Calculations on a 2D sheet of Mo1 S4 Se2 W2 with revTPSS (remark: doubtful) yield an electron affinity of 4.08 eV.
Calculations on a (100)-oriented surface of stishovite (SiO$_{2}$) (14.7 Å film) with LAK yield an electron affinity of 3.60 eV. In the lab, SiO2 (amorphous) shows an electron affinity of 0.9 eV (298 K).
With optB88-vdW, we obtain for a (100)-oriented surface of Cd1 O3 Sn1 [C2/m] (17.4 Å film) an electron affinity of 6.32 eV.
Calculations on a (001)-oriented surface of rock-salt ZnO [Fm$\bar{3}$m] (19.2 Å film) with HSE06@PBE yield an electron affinity of 3.94 eV. In the lab, ZnO (P63mc) shows an electron affinity of 4.35 eV (approximate).
Calculations on a (11$\bar{2}$0)-oriented surface of ilmenite NaSbO$_{3}$ (8.0 Å film) with DFT-PBEsol yield an electron affinity of 4.98 eV.
With hybrid DFT (HSE06), we obtain for a (0001)-oriented surface of beta-Si$_{3}$N$_{4}$ (7.3 Å film) an electron affinity of 3.35 eV. In experiments on Si3N4 (amorphous), the electron affinity is 2.1 eV.
Calculations on a (110)-oriented surface of zinc-blende GaN (4.8 Å film) with hybrid DFT (HSE06) yield an electron affinity of 4.01 eV. In experiments on GaN (P63mc), the electron affinity is 4.1 eV.
With DFT-PBEsol, we obtain for a (11$\bar{2}$0)-oriented surface of As1 B2 Sb1 [P3m1] (3.6 Å film) an electron affinity of 4.34 eV.
With HSEsol, we obtain for a (11$\bar{2}$0)-oriented surface of Al4 As1 P2 Sb1 [R3m] (6.0 Å film) (remark: doubtful: the step to a band edge, which was taken from another method's bands, may not hold here) an electron affinity of 5.01 eV.
With DFT-PBE, we obtain for the (110) surface of Mg3ZnO4 [P4/mmm] (8.5 Å film) an electron affinity of 2.54 eV.
Calculations on a (11$\bar{2}$0)-oriented surface of ordered Sn$_{0.5}$Si$_{0.5}$C [P3m1] (8.4 Å film) with HSE06@PBE yield an electron affinity of 4.29 eV.
Calculations on a (11$\bar{2}$0)-oriented surface of ordered Si$_{0.5}$Ge$_{0.5}$ [P$\bar{6}$m2] (11.7 Å film, hydrogen-capped) with DFT (r2SCAN) yield an electron affinity of 3.33 eV.
With DFT (r2SCAN), we obtain for a (010)-oriented surface of ordered Sc$_{0.5}$Al$_{0.5}$N [Pna2$_{1}$] (10.3 Å film) an electron affinity of 1.72 eV.
With PBE+D3(BJ), we obtain for a 2D sheet of ordered Hf$_{0.5}$Zr$_{0.5}$Se$_{2}$ [C2/m] (3 layers) an electron affinity of 5.19 eV.
Calculations on a (11$\bar{2}$0)-oriented surface of wurtzite MgTe [P6$_{3}$mc] (11.4 Å film) with DFT (r2SCAN) yield an electron affinity of 2.83 eV.
Calculations on the (010) surface of ZrHf3O8 [Cmmm] (6.9 Å film) with DFT-PBE yield an electron affinity of 3.67 eV.